Simulation summary

crystal & system & functional & remark & Cl–Si bond length [Å] & perpendicular height above the outermost heavy atom of the adsorbate-free substrate [Å] \\
\hline
a-InGaZnO4 (6.9 OH/nm²) & Cl atom (in Cl2HOSi; bonded to Si; one of 2 alike) of the adsorbed product of the step O-SiCl3* + H2O → O-SiCl2(OH)* + HCl (earlier: SiCl4 binds at O-H and loses Cl as HCl), adsorbed at an areal density of 0.86/nm² & r2SCAN+rVV10 & one small patch, and a learned potential made the glass; the surface is metastable, as it has a lower form; the product may have lower forms & 2.04 & 1.7 \\